First-principles data

zinc-blende gallium(III) arsenide, Sn$_{Ga}$–V$_{As}$ center, charge +2, atom: Sn with 3 As at 2.69 to 2.70 Å, part of the defect by HSE06 ΔSCF on r2SCAN geometries (remark: such values missed their lab check, which had only other elements; one k-point can split like atoms by about 0.3 eV) => Sn 3d XPS chemical shift vs. Sn on the Ga site (q = +1) -0.35 eV